Calculated properties

Within PBE0-D3(BJ)//ωB97X-D3(BJ), dissociative electron attachment to gas-phase HfF4(CO) yielding HfF3(CO)⁻ + F (remark: not checked against measurements) is found to have a thermochemical reaction threshold ΔE(0 K) of 4.64 eV.
a regular Al–O linkage near the interface of an amorphous Al2O3 film on a bixbyite In2O3(001) surface (2.8 Å into the amorphous Al2O3 from interface 1, total charge 0, reaction: Al-O + H2 → Al-H + H-O) was studied in HISS (remark: one path at one site in one model; the bonds that change differ from those named; not checked against measurements), where its initial-state energy on the reaction path, measured from the bare neutral site and isolated H2 equals 1.06 eV, its transition-state energy relative to the isolated neutral site and gas-phase H2 equals 2.04 eV and its ΔE_FS vs. neutral site + H2(g) equals 1.21 eV.